A (010) slab of Ca3Si2P4 (P21/c, monoclinic) (outermost layer Ca2P, subsurface P) was studied in r²SCAN, where its surface energy σ equals 1.0 J/m2.

Within r²SCAN, a (001) slab of calcium selenite (CaSeO3) (P21/c, monoclinic) (outermost layer O, subsurface Ca) is found to have an outward displacement of the outermost O atoms relative to the slab centre of 0.08 angstrom.

Cd(H2PO3)2·H2O (P-1, triclinic) was studied in r2SCAN+rVV10, where its E_exf per unit area equals 33.3 meV/Å², its exfoliation energy per atom equals 51 meV atom⁻¹, its E_exf (unrelaxed layer) equals 74.1 meV/Å² and its monolayer E_vac − E_VBM equals 6.77 eV.

Within r2SCAN+rVV10 with HSE06 band edges, Se on S's site in Sr4Se3S (R-3m) (in the growth that favours it most) is found to have a defect formation energy with EF halfway between the VBM and CBM of -0.03 eV.

A (110) slab of lead polonide (PbPo) (Fm-3m, cubic) (outermost layer half a plane of PbPo, subsurface PbPo, from the bulk band edges) was studied in HSE06, where its valence band maximum below the vacuum level equals 4.7 eV.

Within r²SCAN, a (010) slab of zirconium digermanide (ZrGe2) (Cmcm, orthorhombic) (outermost layer Ge, subsurface Zr) is found to have an outward displacement of the outermost Ge atoms relative to the slab centre of -0.14 angstrom.

Within HSE06, interstitial H in K2GeSe3 (P-1) is found to have a (+1/-1) thermodynamic transition level above the valence band edge of 1.61 eV and a (+1/-1) thermodynamic transition level below the conduction band edge of 1.06 eV.

Within r2SCAN+rVV10, Nb2SeS3 (R-3m) is found to have an E_exf per unit area of 22.0 meV/Å², an exfoliation energy per atom of 73 meV atom⁻¹, an exfoliation energy for a more favorable stacking order of 24.4 meV/Å², a N(EF) of the monolayer of 0.54 per eV per atom and a monolayer work function of 5.32 eV.

Within r²SCAN, an O-site vacancy complexed with N on the O site in bixbyite scandium sesquioxide is found to have a (+4/+2) thermodynamic transition level above the valence band edge of 0.66 eV, a (+2/+1) thermodynamic transition level above the valence band edge of 0.90 eV, a (+1/0) thermodynamic transition level above the valence band edge of 3.09 eV and a (0/-1) thermodynamic transition level above the valence band edge of 3.81 eV.

Within r2SCAN with HSE06 band edges, an O self-interstitial in V2Te2O9 (P21/c, monoclinic) (under the most favorable growth conditions for the defect) (remark: further charges may be stable) is found to have a defect formation energy with EF halfway between the VBM and CBM of 2.27 eV.

A (100) slab of BaMnO4B (Pnma, orthorhombic) (outermost layer half a plane of O, subsurface B, from the bulk band edges) was studied in r2SCAN+U, where its electron affinity equals 3.6 eV.

Within HSE06, O vacancy in YMo2SbO9 (C2/c) (site 8f at 0.08 0.01 0.9) is found to have a (+2/+1) thermodynamic transition level above the valence band edge of 2.35 eV, a (+2/+1) thermodynamic transition level below the conduction band edge of 1.88 eV, a (+1/0) thermodynamic transition level above the valence band edge of 3.58 eV, a (+1/0) thermodynamic transition level below the conduction band edge of 0.65 eV, a (0/-1) thermodynamic transition level above the valence band edge of 3.84 eV and a (0/-1) thermodynamic transition level below the conduction band edge of 0.38 eV.

A N-site vacancy in In2C3N6 (R-3c, rhombohedral) (equilibrated with the crystal's decomposition phases) was studied in r2SCAN with HSE06 band edges, where its formation energy at the VBM for charge state +1 equals -0.37 eV.

Within HSE06, C on As's site next to a vacancy of As in zinc-blende GaAs (F-43m) is found to have a (+2/0) thermodynamic transition level above the valence band edge of 0.28 eV, a (+2/0) thermodynamic transition level below the conduction band edge of 1.07 eV, a (0/-2) thermodynamic transition level above the valence band edge of 1.12 eV and a (0/-2) thermodynamic transition level below the conduction band edge of 0.23 eV.

A (10-14) slab of NiY2As2 (P63/mmc, hexagonal) (outermost layer As, subsurface Y) was studied in r²SCAN, where its work function φ equals 3.5 eV.

A Ga-site vacancy complexed with Ti on the Ga site in monoclinic gallium sesquioxide was studied in PBE0 (remark: v_Ga can rearrange into a lower defect), where its E_bind for (Ti_Ga–V_Ga)[+1] formed from Ti_Ga[+1] + V_Ga[0] (positive means attraction) equals 0.12 eV, its E_bind for (Ti_Ga–V_Ga)[0] formed from Ti_Ga[+1] + V_Ga[-1] (positive means attraction) equals 0.85 eV and its E_bind for (Ti_Ga–V_Ga)[-2] formed from Ti_Ga[+1] + V_Ga[-3] (positive means attraction) equals 1.66 eV.

A (21-34) slab of alpha-NaFeO2-type HfSrN2 (outermost layer HfSrN2, subsurface HfSrN2) was studied in r²SCAN, where its mean in-plane tensile surface stress equals 0.8 N/m.

Within r2SCAN+rVV10, the (110) surface of rock-salt YTe (Fm-3m) (ending in YTe over YTe) is found to have an outward displacement of the outermost Y atoms relative to the slab centre of -0.31 angstrom and an outward displacement of the outermost Te atoms relative to the slab centre of 0.13 angstrom.

A (101) slab of GaSrH5 (Pnma, orthorhombic) (outermost layer half a plane of H, subsurface 2 H, GaH, half a plane of H and Ga) was studied in r²SCAN, where its mean in-plane tensile surface stress equals 0.5 N/m.

A F self-interstitial in rutile magnesium difluoride was studied in r2SCAN with HSE06 band edges, where its (+1/0) thermodynamic transition level above the valence band edge equals 0.79 eV, its (+1/0) thermodynamic transition level below the conduction band edge equals 8.69 eV, its (0/-1) thermodynamic transition level above the valence band edge equals 3.19 eV and its (0/-1) thermodynamic transition level below the conduction band edge equals 6.28 eV.

Within r²SCAN, a dilute V solute in Sn2Ni4Ca (I4/mcm, tetragonal) (remark: it replaces Sn; with a chemical potential of -0.72 eV for the replaced atom) is found to have a solution enthalpy referenced to the pure solute element of 0.11 eV.

Within r2SCAN with HSE06 band edges, a Mo-site vacancy in Mo3InLiO8 (P3m1, trigonal) is found to have a (-1/-2) thermodynamic transition level above the valence band edge of 1.92 eV and a (-1/-2) thermodynamic transition level below the conduction band edge of 0.76 eV.

Fe on the Zn site in 6H-zinc monosulfide (2b site (1/3, 2/3, 0.83)) was studied in r2SCAN with HSE06 band edges (remark: further charges may be stable), where its unpaired electron count at charge +1 equals 5, its unpaired electron count at charge 0 equals 4 and its unpaired electron count at charge -1 equals 3.

Within r2SCAN with HSE06 band edges, Er on the Mg site in MgTi2O10P2 (P21/c, monoclinic) (remark: further charges may be stable; 4f levels left out) is found to have a (+1/0) thermodynamic transition level above the valence band edge of 3.90 eV and a (+1/0) thermodynamic transition level below the conduction band edge of 1.16 eV.